formula	space group	system	expt.	theory	remark	result
MoMnCoZn	F-43m, #216	-	-	PBEsol+DMFT	-	maximum long-time d-shell magnetic moment in the paramagnetic phase 0.353 Bohr magnetons; max. d-shell μ<sub>inst</sub> 1.988 Bohr magnetons; mass enhancement m*/m 1.477
Ba<sub>3</sub>NiRu<sub>2</sub>Ir<sub>3</sub>As<sub>6</sub>	F222, #22	-	-	PBEsol+DMFT	-	calculated bandgap energy 0.00 eV
Ga<sub>2</sub>S<sub>3</sub>	Cm, #8	-	Ga2S3 (Cc): band gap 3.2 eV	HSE	-	calculated E<sub>g</sub> (direct) 2.610 eV
Pb<sub>2</sub>HfSnO<sub>6</sub>	P4/mmm, #123	-	-	r²SCAN	-	ΔH<sub>f</sub> -2.21 eV/atom
Sc<sub>2</sub>FeCo	P4/mmm, #123	-	-	LDA	doubtful: it includes the strain energy of another functional's geometry	ΔH<sub>f</sub> -0.25 eV/atom
NbCoSi	R-3m, #166	-	-	GGA-PBEsol	-	G<sub>VRH</sub> 76.00 GPa; modulus of elasticity (Hill average) 200.8 GPa; C<sub>11</sub> 283.7 GPa; C<sub>12</sub> 135.5 GPa; C<sub>13</sub> 141.2 GPa; C<sub>33</sub> 278.4 GPa
Pb<sub>3</sub>HgTe<sub>4</sub>	P4/mmm, #123	at 4 GPa	-	rMS-RPBEl	-	atomic volume 30.4 Å³ per atom
TiCoNi2	P4/mmm	-	-	SevenNet-0 (machine-learned potential)	-	ΔH<sub>f</sub> -0.40 eV/atom
Y<sub>3</sub>ScO<sub>6</sub>	R-3, #148	-	-	LAK	-	conduction-band effective mass 0.57 m_0
Li2SrCrO4	I-42m	-	-	GGA-PBEsol	without LO-TO splitting	highest optical phonon frequency at Γ 714 1/cm
Cu<sub>3</sub>NbSe<sub>3</sub>Te	R3m, #160	-	-	PET-OMat-S+D3(BJ) (machine-learned potential)	without LO-TO splitting	highest optical phonon frequency at Γ 307 1/cm
MoP	P6<sub>3</sub>/mmc, #194	-	-	BEEF-vdW	-	electronic density of states near the Fermi level (within about 0.4 eV) 0.448 states/eV per atom
Co2NiPd	P21/m	-	-	EV93	-	magnetic moment per atom 1.13 μB/atom
Mn2Fe3Al3	Pmmm	-	-	MACE-MPA-0 (machine-learned potential)	doubtful: it relaxed to a cell whose proportions differ from the given one's by over 8%	lowest q = 0 optical phonon frequency ν<sub>opt</sub> (minus sign if imaginary) 111.5 1/cm
Ba<sub>3</sub>Cu	Cmmm, #65	-	-	HSE	-	electronic density of states near the Fermi level (within about 0.2 eV) 0.995 states/eV per atom; mean Fermi velocity ⟨v<sub>F</sub>⟩ 2.797 10⁵ m/s
SnGeSe2	Pmn21	+0.5% uniaxial strain along [100]	-	rev-vdW-DF2	-	hole conductivity effective mass (directional harmonic mean) 0.224 m_0; strain-induced change in total energy 0.088 meV atom⁻¹; longitudinal stress in uniaxial tension (+) or compression (−) 0.243 GPa